{"formula": "Al₂Cu", "sg": "No. 140", "case": "freestanding 0.57-nm-thick (110)-oriented thin film, 5 atomic layers, both faces Al-terminated and cut 1.35 Å above the next Al layer, with 4.9 F atoms/nm² adsorbed in an ordered layer on the top face", "xc": "DFT (r2SCAN)", "remark": "this method missed its lab check on elements' work functions", "work function (mean of the top and bottom faces) [eV]": 4.41}
{"formula": "Ir on Rh(111) in pseudomorphic registry", "case": "2 monolayers", "xc": "r²SCAN+rVV10", "remark": "the slab's magnetism may be an artefact", "work function [eV]": 5.60, "shortest distance from the first layer to substrate Rh [Å]": 2.68, "Bader charge per atom of the first layer [e]": 0.03, "magnitude of the top layer's Hirshfeld spin moment per atom [μB]": 0.00, "top layer's d-band centre relative to the Fermi level [eV]": -2.44}
{"formula": "Ir", "sg": "No. 225", "case": "freestanding 1.33-nm-thick (111)-oriented thin film, 6 atomic layers", "xc": "DFT (r2SCAN)", "remark": "this method missed its lab check on elements' work functions", "work function [eV]": 5.53}
{"formula": "NH₂-covered Ni/Si-terminated NiSi(111)", "case": "1.16 nm² cell", "xc": "rev-vdW-DF2", "work function (0.9 per nm²) [eV]": 4.53, "mean Bader charge per adsorbate (0.9 per nm²) [e]": -0.72, "work function (3.5 per nm²) [eV]": 3.60, "mean Bader charge per adsorbate (3.5 per nm²) [e]": -0.76, "work function (5.2 per nm²) [eV]": 3.04, "mean Bader charge per adsorbate (5.2 per nm²) [e]": -0.79}
{"formula": "NTi", "sg": "No. 225", "case": "freestanding 2.33-nm-thick (100)-oriented thin film, 11 atomic layers", "xc": "PBEsol on rescaled r²SCAN geometries", "remark": "this method missed its lab check on elements' work functions", "work function [eV]": 2.98}
{"formula": "H adsorbed on clean Cu(111), coverage 9.1 nm⁻²", "case": "0.66 nm² cell", "xc": "RPBE//r²SCAN+rVV10", "remark": "r2SCAN+rVV10 missed its lab check on level shifts", "work function [eV]": 4.68, "change in work function from the unmodified surface [eV]": 0.02}
{"formula": "cyclopentadienyl adlayer on Si-terminated CoSi₂(111)", "case": "1.49 nm² cell", "xc": "rev-vdW-DF2", "work function (5.4 per nm²) [eV]": 4.08, "mean Bader charge per adsorbate (5.4 per nm²) [e]": -0.88}
{"formula": "CHC/Mo₅Si₃(110) adlayer system with Si termination", "case": "1.01 nm² cell", "xc": "rev-vdW-DF2", "remark": "the surface itself rearranges; at best metastable in rev-vdW-DF2; a forced packing, past saturation", "work function (12.9 per nm²) [eV]": 3.48, "mean Bader charge per adsorbate (12.9 per nm²) [e]": -1.03}
{"formula": "Rh(211) surface with a layer of adsorbed MeCp ligands", "case": "1.78 nm² cell", "xc": "rev-vdW-DF2", "work function (2.2 per nm²) [eV]": 3.84, "mean Bader charge per adsorbate (2.2 per nm²) [e]": -0.24, "work function (2.8 per nm²) [eV]": 3.75, "mean Bader charge per adsorbate (2.8 per nm²) [e]": -0.26, "work function (3.4 per nm²) [eV]": 3.56, "mean Bader charge per adsorbate (3.4 per nm²) [e]": -0.30}
{"formula": "SiF/Mo₃Si(110) adlayer system with Si termination", "case": "1.35 nm² cell", "xc": "rev-vdW-DF2", "work function (8.9 per nm²) [eV]": 6.32, "mean Bader charge per adsorbate (8.9 per nm²) [e]": -0.03, "work function (11.8 per nm²) [eV]": 6.51, "mean Bader charge per adsorbate (11.8 per nm²) [e]": -0.01}
{"formula": "NH/Al₃Ti(110) adlayer system with Al termination", "case": "1.4 nm² cell", "xc": "rev-vdW-DF2", "work function (0.7 per nm²) [eV]": 4.13, "mean Bader charge per adsorbate (0.7 per nm²) [e]": -1.55, "work function (2.1 per nm²) [eV]": 3.81, "mean Bader charge per adsorbate (2.1 per nm²) [e]": -1.56, "work function (4.3 per nm²) [eV]": 3.44, "work function (12.9 per nm²) [eV]": 3.16}
{"formula": "N(CH₃)₂-covered Hf/N-terminated HfN(100)", "case": "1.03 nm² cell", "xc": "rev-vdW-DF2", "remark": "a forced packing, past saturation; the program warned about an electronic state", "work function (6.8 per nm²) [eV]": 2.98, "mean Bader charge per adsorbate (6.8 per nm²) [e]": -0.59, "work function (7.8 per nm²) [eV]": 2.86, "mean Bader charge per adsorbate (7.8 per nm²) [e]": -0.59}
{"formula": "adsorbed OH on Si-terminated IrSi(011), with lattice axes ordered b < a < c", "case": "1.57 nm² cell", "xc": "rev-vdW-DF2", "work function (5.7 per nm²) [eV]": 4.96, "mean Bader charge per adsorbate (5.7 per nm²) [e]": -0.78}
{"formula": "NH₃ adlayer on the Ru(101̄5) surface", "case": "1.35 nm² cell", "xc": "rev-vdW-DF2", "work function (5.9 per nm²) [eV]": 2.13, "mean Bader charge per adsorbate (5.9 per nm²) [e]": 0.00}
{"formula": "NH adlayer on the Mo(321) surface", "case": "1.11 nm² cell", "xc": "rev-vdW-DF2", "work function (12.6 per nm²) [eV]": 3.30, "mean Bader charge per adsorbate (12.6 per nm²) [e]": -0.89, "work function (14.4 per nm²) [eV]": 3.25, "mean Bader charge per adsorbate (14.4 per nm²) [e]": -0.87, "work function (16.2 per nm²) [eV]": 3.04, "mean Bader charge per adsorbate (16.2 per nm²) [e]": -0.85}
{"formula": "Si-terminated hexagonal MoSi₂(101̄1) with an adsorbed layer of (CH₃)₃CN", "case": "1.07 nm² cell", "xc": "rev-vdW-DF2", "remark": "the surface itself rearranges; a forced packing, past saturation; may be far too high, as forms that rebuild the surface were set aside", "work function (5.6 per nm²) [eV]": 2.99, "mean Bader charge per adsorbate (5.6 per nm²) [e]": -1.49}
{"formula": "initially bare NiAl(110), after adsorbing 17.3 O per nm²", "case": "0.92 nm² cell", "xc": "r²SCAN+rVV10", "remark": "a rebuilt layer, which a real surface needn't reach; r2SCAN+rVV10's magnetism here may be an artefact; this method missed its lab check on level shifts", "work function [eV]": 6.16, "change in work function from the unmodified surface [eV]": 1.29}
{"formula": "Au adatom on freestanding perfect graphene, biaxially stretched by 4%", "case": "where it lands, in a periodic sheet of 72 atoms", "xc": "r²SCAN+rVV10", "work function (on the atom's side) [eV]": 4.81}
{"formula": "Au", "sg": "No. 225", "case": "isolated [111] nanowire with a diameter of 0.56 nm, made, 10 atoms per repeat", "xc": "DFT (r2SCAN)", "remark": "this method missed its lab check on elements' work functions; partly reconstructed from the ideal cut", "work function [eV]": 5.17}
{"formula": "adlayer of Cp on Al-terminated γ-TiAl(110)", "case": "1.83 nm² cell", "xc": "rev-vdW-DF2", "remark": "the surface itself rearranges; at best metastable in rev-vdW-DF2; a forced packing, past saturation", "work function (5.5 per nm²) [eV]": 4.43, "mean Bader charge per adsorbate (5.5 per nm²) [e]": -1.14}
{"formula": "an adlayer of atomic C on Si-terminated NiSi2(111)", "case": "1.15 nm² cell", "xc": "rev-vdW-DF2", "remark": "the surface itself rearranges; lies above a mixture of thinner and denser layers in rev-vdW-DF2; may be far too high, as forms that rebuild the surface were set aside", "work function (5.2 per nm²) [eV]": 4.68, "mean Bader charge per adsorbate (5.2 per nm²) [e]": -2.20}
{"formula": "Si-terminated C54-TiSi₂(111) with an adlayer of F atoms", "case": "1.36 nm² cell", "xc": "rev-vdW-DF2", "remark": "the surface itself rearranges; lies above a mixture of thinner and denser layers in rev-vdW-DF2", "work function (2.2 per nm²) [eV]": 5.16, "mean Bader charge per adsorbate (2.2 per nm²) [e]": -0.86}
{"formula": "Pt on Ir(100) in pseudomorphic registry", "case": "1 monolayer", "xc": "r²SCAN+rVV10", "work function [eV]": 5.63, "shortest distance from the first layer to substrate Ir [Å]": 2.71, "Bader charge per atom of the first layer [e]": -0.14, "magnitude of the top layer's Hirshfeld spin moment per atom [μB]": 0.00, "top layer's d-band centre relative to the Fermi level [eV]": -2.69}
{"formula": "O-covered RuAl(110) at a coverage of 8.0 O atoms/nm², starting from the clean surface", "case": "1.00 nm² cell", "xc": "r²SCAN+rVV10", "remark": "a rebuilt layer, which a real surface needn't reach; r2SCAN+rVV10's magnetism here may be an artefact; this method missed its lab check on level shifts", "work function [eV]": 4.97, "change in work function from the unmodified surface [eV]": 0.14}
{"formula": "an adlayer of CO on Ni(111)", "case": "0.85 nm² cell", "xc": "rev-vdW-DF2", "remark": "lies above a mixture of thinner and denser layers in rev-vdW-DF2", "work function (10.6 per nm²) [eV]": 7.11, "mean Bader charge per adsorbate (10.6 per nm²) [e]": -0.28}
{"formula": "Cl-covered TaSi₂(101̄2) surface with Si termination (atomic Cl adlayer)", "case": "1.53 nm² cell", "xc": "rev-vdW-DF2", "remark": "the surface itself rearranges; at best metastable in rev-vdW-DF2", "work function (9.2 per nm²) [eV]": 5.46, "mean Bader charge per adsorbate (9.2 per nm²) [e]": -0.67}
{"formula": "CHC-covered Al/Co-terminated CoAl(110)", "case": "0.91 nm² cell", "xc": "rev-vdW-DF2", "remark": "lies above a mixture of thinner and denser layers in rev-vdW-DF2", "work function (2.2 per nm²) [eV]": 4.78, "mean Bader charge per adsorbate (2.2 per nm²) [e]": -1.48, "work function (3.3 per nm²) [eV]": 4.71, "mean Bader charge per adsorbate (3.3 per nm²) [e]": -1.48}
{"formula": "H/Pt(111) adlayer system with atomic H", "case": "1.29 nm² cell", "xc": "rev-vdW-DF2", "work function (23.3 per nm²) [eV]": 4.51, "mean Bader charge per adsorbate (23.3 per nm²) [e]": 0.01}
{"formula": "Nb", "sg": "No. 229", "case": "freestanding 0.66-nm-thick (100)-oriented thin film, 4 atomic layers", "xc": "PBEsol on rescaled r²SCAN geometries", "remark": "this method missed its lab check on elements' work functions", "work function [eV]": 3.71}
{"formula": "W", "sg": "Im-3m", "case": "free-standing 1.01 nm diameter [100] nanowire, 16 atoms per repeat", "xc": "PBEsol on rescaled r²SCAN geometries", "remark": "this method missed its lab check on elements' work functions", "work function [eV]": 4.22}
{"formula": "an adlayer of atomic O on Si-terminated NbSi2(10-12)", "case": "1.53 nm² cell", "xc": "rev-vdW-DF2", "remark": "the surface itself rearranges; may be far too high, as forms that rebuild the surface were set aside", "work function (18.2 per nm²) [eV]": 5.67, "mean Bader charge per adsorbate (18.2 per nm²) [e]": -1.53, "work function (20.9 per nm²) [eV]": 5.65, "mean Bader charge per adsorbate (20.9 per nm²) [e]": -1.52}
{"formula": "Si-terminated TiSi(210) (unit cell with b < c < a) with an adsorbed layer of CO", "case": "0.97 nm² cell", "xc": "rev-vdW-DF2", "work function (6.2 per nm²) [eV]": 5.61, "mean Bader charge per adsorbate (6.2 per nm²) [e]": -0.31, "work function (8.2 per nm²) [eV]": 5.79, "mean Bader charge per adsorbate (8.2 per nm²) [e]": -0.31, "work function (9.2 per nm²) [eV]": 5.90, "mean Bader charge per adsorbate (9.2 per nm²) [e]": -0.32}